DFT results

compound & space group & case & theory & remark & result \\
\hline
AgIn$_{7}$Rb$_{2}$ (1 1 2) & P$\bar{4}$m2, tetragonal & - & DFT (r2SCAN) & - & surface energy γ 0.5 J/m2 \\
Pd$_{4}$W & R$\bar{3}$m, rhombohedral & - & DFT (r2SCAN) & - & density ρ 13.45 g/cm^3; energy above the convex hull of competing phases 102 meV atom⁻¹; cohesive energy per atom 4.87 eV per atom; DOS(E$_{F}$) 1.08 per eV per atom \\
GaN$_{4}$PZn$_{2}$ & I$\bar{4}$, tetragonal & Li atom occupying a Zn lattice site & r2SCAN, against HSE06's band edges & - & trap depth of the deepest defect level, relative to the nearest band edge 0.54 eV; acceptor level position above E$_{v}$ 0.54 eV; classical carrier capture barrier ΔE$_{b}$ 2.72 eV; acceptor PL peak energy 2.68 eV \\
Ag8Cd4TiSi3Te8Se8 & C2 & - & r2SCAN+rVV10 & - & net magnetic moment μ 0.0 μB/atom \\
Co$_{9}$Hf$_{2}$Th & R$\bar{3}$m, rhombohedral & - & DFT (r2SCAN) & - & formation energy -0.2 eV per atom \\
Ni2Sn & P63/mmc & (11-24) surface, no spin & DFT (r2SCAN) & - & surface energy γ 1.2 J/m2 \\
Ca$_{4}$Rh$_{7}$Sb$_{6}$ & Im$\bar{3}$m, cubic & neutral vacancy on the Ca sublattice, calcium chemical potential at its upper limit & DFT (r2SCAN) & - & formation energy E$_{f}$ 3.0 eV \\
LaCu2Ga2 & P4/nmm & - & r2SCAN+rVV10 & - & density ρ 7.45 g/cm^3; energy above the convex hull of competing phases 15 meV atom⁻¹; cohesive energy per atom 4.19 eV per atom; DOS(E$_{F}$) 0.58 per eV per atom \\
LiO$_{6}$SbTe & P$\bar{3}$1c, trigonal & - & DFT (r2SCAN) & - & formation energy -1.4 eV per atom \\
O$_{9}$Ru$_{2}$Sr$_{3}$ & P$\bar{1}$, triclinic & - & DFT (r2SCAN) & - & elongation ratio of the Wulff shape 1.3; equilibrium morphology flatness 1.31; percentage area of the main crystallographic form in the equilibrium habit 34 %; weighted surface energy of the Wulff shape 0.49 J/m2; formation energy E$_{f}$ of 5 nm NPs -1.947 eV per atom; sphericity of the equilibrium crystal shape 0.856 \\
NiPd4 & I4/mmm & - & DFT (r2SCAN) & - & modulus of rigidity 67 GPa; Young modulus 180 GPa \\
CuAu-ordered GaInP$_{2}$ & - & Sn atom occupying a P lattice site & r2SCAN, against HSE06's band edges & - & defect donor level below the conduction band edge 1.44 eV; acceptor level position above E$_{v}$ 0.87 eV; trap depth of the deepest defect level, relative to the nearest band edge 0.87 eV \\
AuSe$_{2}$Sn$_{3}$ & I4/mmm, tetragonal & - & DFT (r2SCAN) & with spin-orbit coupling & energy above the convex hull of competing phases 54 meV atom⁻¹ \\
AlIn$_{2}$Pd$_{5}$ & Pbam, orthorhombic & - & DFT (r2SCAN) & - & density ρ 10.28 g/cm^3; energy above the convex hull of competing phases 4 meV atom⁻¹; cohesive energy per atom 4.28 eV per atom; DOS(E$_{F}$) 0.35 per eV per atom \\
C$_{4}$Ta$_{2}$V$_{3}$ & C2/m, monoclinic & silicon dissolved at low concentration & DFT-LDA & - & C-site substitutional solution enthalpy of Si 1.95 eV; ΔH$_{sol}$(Si on C site) at saturation 3.23 eV; change in supercell volume on replacing one carbon atom with silicon 9.4 Å3 \\
CdPSbSr$_{2}$ & Cmc2$_{1}$, orthorhombic & - & derived from a search for surface states (r2SCAN) & - & bulk bandgap retention at the surface with a semilocal functional 100 % \\
TbNi4Si & Cmmm & interstitial H & DFT (r2SCAN) & 4f moments left out & binding energy (BE) of one additional H atom 0.21 eV; effective volume of one added hydrogen atom 2.7 Å3; change in total magnetic moment of the cell on adding one H atom 0.00 μB \\
rock-salt LaO & Fm-3m & - & DFT (r2SCAN) & - & net magnetic moment μ 0.0 μB/atom \\
Bi$_{3}$FeO$_{7}$ & C222$_{1}$, orthorhombic & - & r2SCAN+rVV10 & - & density ρ 8.89 g/cm^3; energy above the convex hull of competing phases 55 meV atom⁻¹; cohesive energy per atom 4.25 eV per atom \\
CGd$_{3}$Hg (1 0 0) & Pm$\bar{3}$m, cubic & - & DFT (r2SCAN) & - & non-dissociative NH$_{3}$ adsorption energy with the r2SCAN functional -0.69 eV \\
β-Sr2SiO4 & P21/c & (10-1) surface & DFT (r2SCAN) & - & semilocal IP 5.67 eV; semilocal electron affinity χ = E$_{vac}$ − E$_{C}$ 0.27 eV \\
Mg7WBe8Si16P32 & I-4 & - & DFT (r2SCAN) & - & density ρ 2.59 g/cm^3; energy above the convex hull of competing phases 95 meV atom⁻¹; cohesive energy per atom 4.03 eV per atom \\
As$_{4}$Ba$_{3}$ & Fdd2, orthorhombic & - & the study of doping limits (r2SCAN+rVV10, against HSE06's band edges) & - & p-type Fermi-level pinning energy above the valence-band maximum -0.27 eV; n-type Fermi-level pinning position below the conduction band edge -0.55 eV \\
barium aluminate (0001) & P6$_{3}$22, hexagonal & - & band alignment in G0W0 (on r2SCAN's bands) & from the mean of two faces 1.0 eV apart; about 0.4 eV more on a face of like energy & E$_{vac}$ − E$_{VBM}$ (G0W0, lowest-energy surface) 7.67 eV; electron affinity χ at the G_0W_0 level 0.90 eV \\